formula & symmetry & system & experiment & functional & remark & result \\
\hline
SrTiO$_{3}$ & P4mm & - & - & DFT (LDA) & - & lattice constant a 3.857 Å; lattice constant c 3.859 Å \\
InGaSbAs & R3m & - & - & DFT-PBEsol & - & volume 28.4 Å³ per atom \\
PdSeS & Pca2$_{1}$ & neutral palladium-site vacancy, 24-atom host supercell & - & rev-vdW-DF2 & - & density of states within about 0.4 eV of the Fermi level 0.277 states/eV per atom \\
HfMoC & P3m1 & neutral Hf vacancy, 27-atom cell, from the pure elements & - & WC & doubtful: it includes the strain energy of another functional's geometry & formation energy 5.10 eV \\
RuCuAl$_{2}$ & P4/mmm & - & - & DFT (LDA) & - & lattice constant a 3.021 Å; lattice constant c 5.601 Å; density 7.102 g/cm³; mean distance to the nearest neighbour 2.544 Å; shortest distance between two atoms 2.534 Å \\
ordered WS$_{1.5}$Se$_{0.5}$ & Pmn2$_{1}$ & sheet, 1-layer slab & - & PBE+D3(BJ) & - & mean distance to the nearest neighbour 2.429 Å; height between the outermost atoms 3.311 Å; lattice constant a 3.189 Å; lattice constant b 5.517 Å \\
Li2Ag5 & C2/m & - & - & DFT-PBEsol & - & formation energy -0.10 eV per atom \\
ordered Hf$_{2.5}$Zr$_{0.5}$N$_{4}$ & I-4 & - & - & DFT-PBEsol & - & mean electronic relative permittivity 6.729; long-wavelength refractive index (mean over directions) 2.594 \\
CoCuAl & F-43m & - & - & MACE-MPA-0 (machine-learned potential) & - & formation energy 0.20 eV per atom \\
W2GeSi3 & Amm2 & (010) surface, 9.2 Å film & - & DFT-PBE & - & work function 4.39 eV \\
AlAs$_2$Ga$_4$InP$_4$ & Cm, monoclinic & - & - & DFT-PBEsol & - & volume 21.8 Å³ per atom \\
YInCl$_{2}$ & R3m & - & - & PBE+D3(BJ) & - & formation energy -1.19 eV per atom \\
(11-20)-oriented Zn$_{3}$SSe$_{2}$ surface & P3m1 & 4.0-Å-thick slab & - & HSE06@PBE & - & electron affinity 3.13 eV \\
Cu$_{5}$Al & C2/m & - & - & DFT-PBE & - & formation energy -0.09 eV per atom \\
ZrS$_{3}$ & - & sheet & - & vdW-DF2 & - & ionization energy 6.25 eV \\
W2MoSi6 & C2/m & Bi substituting for Si (next to 2 Mo, 5 Si and 3 W), 1 in 30 & - & DFT-PBEsol & - & substitution energy 4.17 eV \\
(110)-oriented GaAs surface & - & 6.1-Å-thick slab & electron affinity = 4.07 eV (single crystal, (110) face, photoelectric threshold minus gap) & DFT (LDA) & - & electron affinity 4.95 eV \\
CuCrS$_{2}$ & R3m & nickel substitutional on chromium, site fraction 1/7 & - & DFT-PBE & - & net spin moment of the cell 19 μB; largest spin moment on one atom 2.867 μB \\
TiIrSi$_{2}$ & Pmn2$_{1}$ & - & - & PET-OMat-S (machine-learned potential) & - & shear modulus (Hill average) 34.17 GPa; Young's modulus (Hill average) 96.22 GPa \\
(010)-oriented Cd$_{2}$SnO$_{4}$ surface & Pbam & 10.0-Å-thick slab & - & DFT-PBEsol & - & surface energy 0.93 J/m² \\
β-GaSe & - & sheet, 2-layer & - & r2SCAN+D3(BJ) & - & cleavage energy 0.26 J/m² \\
ordered Mg$_{0.5}$Zn$_{0.5}$Se & P3m1 & - & - & DFT (LDA) & - & calculated smallest direct gap 1.477 eV \\
ZrTi$_{2}$NbB$_{8}$ & Cmmm & - & - & DFT-r2SCAN & - & formation energy -1.00 eV per atom \\
(110)-oriented NiCuAl surface & I4mm & 6.2-Å-thick slab & - & DFT-PBEsol & - & surface energy 1.64 J/m² \\